We ran DFT-r2SCAN on hexagonal Sc$_{10}$Ge$_{3}$Si$_{3}$ (P$\bar{6}$2m) and found that its room-temperature resistivity is 92.0 μΩ cm.

When SmPd2Ge2 (I4/mmm) is calculated with DFT-r2SCAN, the room-temperature resistivity is 20.0 μΩ cm.

When cubic Tm$_{3}$Ni$_{6}$Ga$_{2}$ (Im$\bar{3}$m) is calculated with DFT-r2SCAN, the room-temperature resistivity is 76.0 μΩ cm.

When orthorhombic CaNiCu (Imma) is calculated with DFT-r2SCAN, the room-temperature resistivity is 15.0 μΩ cm.

We ran DFT-r2SCAN on Ba2Nb5O9 (P4/mmm) and found that its room-temperature resistivity is 24.0 μΩ cm.

We ran DFT-r2SCAN on tetragonal Ti$_{5}$S$_{4}$ (I4/m) and found that its room-temperature resistivity is 130.0 μΩ cm.

When L12 ZrRh$_{3}$ is calculated with DFT-r2SCAN, the room-temperature resistivity is 12.0 μΩ cm.

We ran DFT-r2SCAN on orthorhombic Zr$_{3}$Ga$_{5}$ (Cmcm) and found that its room-temperature resistivity is 40.0 μΩ cm.

We ran DFT-r2SCAN on tetragonal CaZn$_{2}$Al$_{2}$ (I4/mmm) and found that its room-temperature resistivity is 8.6 μΩ cm.

We ran DFT-r2SCAN on orthorhombic Zr$_{3}$AlO (Cmcm) and found that its room-temperature resistivity is 38.0 μΩ cm.

We ran DFT-r2SCAN on hexagonal CaZnSn (P6$_{3}$mc) and found that its room-temperature resistivity is 38.0 μΩ cm.

When Ni₂ErP₂ (I4/mmm) is calculated with DFT-r2SCAN, the room-temperature resistivity is 17.0 μΩ cm.

When NiPd2Zn3 (P4/mmm) is calculated with DFT-r2SCAN, the room-temperature resistivity is 5.9 μΩ cm.

When hexagonal InZr$_{3}$N$_{2}$ (P6$_{3}$/mmc) is calculated with DFT-r2SCAN, the room-temperature resistivity is 90.0 μΩ cm.

When hexagonal Hf$_{3}$N (P6$_{3}$22) is calculated with PBEsol + spin-orbit coupling, the room-temperature resistivity is 59.0 μΩ cm.

When monoclinic Nb$_{2}$VC$_{2}$ (C2/m) is calculated with DFT-r2SCAN, the room-temperature resistivity is 26.0 μΩ cm.

We ran DFT-r2SCAN on TiGeSi (C2/c) and found that its room-temperature resistivity is 13.0 μΩ cm.

We ran DFT-r2SCAN on Y2PS (R-3m) and found that its room-temperature resistivity is 15.0 μΩ cm.

When hexagonal YIr$_{3}$B$_{2}$ (P6/mmm) is calculated with DFT-r2SCAN, the room-temperature resistivity is 49.0 μΩ cm.

When hexagonal Zr$_{6}$PtSb$_{2}$ (P$\bar{6}$2m) is calculated with PBEsol + spin-orbit coupling, the room-temperature resistivity is 45.0 μΩ cm.

When LiCaPb (P-6m2) is calculated with PBEsol + spin-orbit coupling, the room-temperature resistivity is 76.0 μΩ cm.

We ran PBEsol + spin-orbit coupling on hcp Hf and found that its room-temperature resistivity is 34.0 μΩ cm. When Hf (P63/mmc) is measured, the resistivity is 29.4 μΩ cm (273 K).

When tetragonal Ba$_{2}$ScO$_{4}$ (I4/mmm) is calculated with DFT-PBEsol, the room-temperature resistivity is 300.0 μΩ cm.

When Ba2PdPtIn4 (Amm2) is calculated with PBEsol + spin-orbit coupling, the room-temperature resistivity is 29.0 μΩ cm.